film of cubic V3Sb(100) on orthorhombic K2PtS2(001) / r2SCAN+rVV10 (remark: this method failed a lab check: work of separation) / work of separation per unit area 0.889 J/m²
I4mm Pb2ZrTiO6(110) [perovskite (100)] on Fm-3m PbS(100) / r2SCAN+rVV10 / work of separation per unit area 1.35 J/m² / shortest nearest-neighbor distance across the interface 2.56 angstrom / interface dipole Δ -0.341 eV
WSTe/WS2 van der Waals heterostructure / HSE06 with r2SCAN's spin-orbit shift / theoretical band gap of the bottom layer 2.04 eV / theoretical band gap of the top layer 1.65 eV
film of cubic Ca2Ta2O7(110) on cubic InP(110) / r2SCAN+rVV10 / work of separation per unit area 0.407 J/m² / shortest nearest-neighbor distance across the interface 2.18 angstrom / interface dipole Δ -0.202 eV